Calculations on the (110) surface of L21 Co2MnSb (outermost layer Co2MnSb, subsurface Co2MnSb) with r²SCAN yield a γ_surf of 1.60 J m⁻².
Calculations on the (01-1) surface of α-Y2Si2O7 (space group No. 2) (outermost layer O, subsurface YO) with r²SCAN yield a γ_surf of 1.22 J m⁻².
With r²SCAN+rVV10, we obtain for the (001) surface of MgIn2SnAs4 (space group I-42m) (ending in half a plane of In over 2 As) a γ_surf of 0.88 J m⁻².
With r²SCAN, we obtain for the (010) surface of Ca3CrN3 (space group Cmcm) (ending in Ca over Ca2N3) (remark: The ionisation energy lies outside the usual range, so it may be wrong) a γ_surf of 0.80 J m⁻².
With r²SCAN, we obtain for the (101) surface of SrPdIn (space group No. 62) (outermost layer SrPd, subsurface Sr) a γ_surf of 0.65 J m⁻².
Calculations on the (001) surface of Nb2Rh2GaSb (space group I-42d) (ending in half a plane of Rh over Nb2GaSb) with r²SCAN yield a γ_surf of 2.29 J m⁻².
With r²SCAN, we obtain for the (102) surface of YScAl2 (space group No. 123) (outermost layer Al, subsurface YSc) a γ_surf of 1.14 J m⁻².
With r²SCAN+rVV10, we obtain for the (101) surface of Sr3Al2As4 (space group C2/c) (ending in Al over As) a γ_surf of 0.64 J m⁻².
With r²SCAN, we obtain for the (10-10) surface of NiAs-type BaO (outermost layer Ba, subsurface 2 O) a γ_surf of 0.70 J m⁻².
Calculations on the (110) surface of LaIrSi (space group No. 198) (outermost layer La, subsurface LaIrSi) with r²SCAN yield a γ_surf of 1.38 J m⁻².
With r²SCAN, we obtain for the (103) surface of Lu2MoO6 (space group I-42m) (ending in O over O and Lu) a γ_surf of 0.82 J m⁻².
With r²SCAN, we obtain for the (11-20) surface of Ag6CoF12 (space group No. 148) (outermost layer Ag, subsurface F) a γ_surf of 0.37 J m⁻².
Calculations on the (101) surface of RbUO3Cl (space group P21/m) (ending in Cl (out of UCl) over O, U (out of UCl) and O) with r²SCAN yield a γ_surf of 0.26 J m⁻².
With r²SCAN, we obtain for the (01-12) surface of corundum-type In2O3 (space group No. 167) (outermost layer O, subsurface In) a γ_surf of 1.32 J m⁻².
Calculations on the (101) surface of Ge5AsTe4 (space group I4/mmm) (ending in half a plane of Ge over Te, Ge, Te, Ge and As) with r²SCAN+rVV10 yield a γ_surf of 0.38 J m⁻².
Calculations on the (0001) surface of Sb4S3 (space group R-3m) (ending in S over Sb) with r²SCAN+rVV10 yield a γ_surf of 0.15 J m⁻².
Calculations on the (101) surface of CaCo2As2 (space group No. 139) (outermost layer a half-occupied layer of Ca, subsurface Co) with r²SCAN yield a γ_surf of 1.29 J m⁻².
With r²SCAN, we obtain for the (11-20) surface of PdTe (space group No. 160) (outermost layer Te, subsurface Pd) a γ_surf of 0.44 J m⁻².
Calculations on the (010) surface of Fe2Al3Si3 (space group No. 14) (outermost layer Al, subsurface Fe4Al4Si6) with r²SCAN yield a γ_surf of 1.51 J m⁻².
With r²SCAN, we obtain for the (100) surface of Rb3MnH5 (space group No. 140) (outermost layer Rb, subsurface 2 H) a γ_surf of 0.33 J m⁻².
Calculations on the (001) surface of BaCrP2O7 (space group No. 2) (outermost layer BaO, subsurface PO2) with r²SCAN+U yield a γ_surf of 0.69 J m⁻².
With r²SCAN, we obtain for the (0001) surface of Co2Ga2Sn (space group No. 164) (outermost layer Ga, subsurface Co) a γ_surf of 1.57 J m⁻².
With r²SCAN, we obtain for the (11-22) surface of La5Sn3C (space group No. 193) (outermost layer Sn, subsurface 2 La) a γ_surf of 0.76 J m⁻².
Calculations on the (100) surface of BiNbO4 (space group No. 52) (outermost layer 2 O, subsurface NbO2) with r²SCAN yield a γ_surf of 0.82 J m⁻².